DFT results

formula	case	method	remark	result
a free-standing (100) film of 8 cation layers cut from polar orthorhombic (Pmn21) HfO2	indexed on a 3.4 × 5.1 × 3.8 Å cell, with 3 H2O taken up on each face per 39 Å² cell	r2SCAN+rVV10	not checked against measurements	E_rel w.r.t. monoclinic P21/c bulk and H2O(g) at 0 K 95.4 meV per cation; bulk energy of the parent phase with respect to monoclinic P21/c bulk 109.9 meV per cation
a free-standing (100) film of 4 cation layers cut from polar orthorhombic (Pca21) Hf0.5Zr0.5O2	polar axis c, Hf and Zr in alternate planes, with 2 H2O taken up on each face per 26 Å² cell	r2SCAN on r2SCAN+rVV10 geometries	not checked against measurements	E_rel w.r.t. monoclinic P21/c bulk and H2O(g) at 0 K 8.0 meV per cation